Calculated properties

We ran r2SCAN+rVV10 on an F atom (bonded to Ga of the surface) of reacted MoF6 (split into F4Mo (on Ga and O) and 2 × F (on Ga)) on bare β-Ga2O3(010) (coverage 0.73 per nm²) (remark: the surface is metastable, as it has a lower form; other products may be lower) and found that its fluorine–gallium bond distance to the surface is 1.76 angstrom and its vertical distance above the highest heavy atom of the adsorbate-free surface is 1.5 angstrom.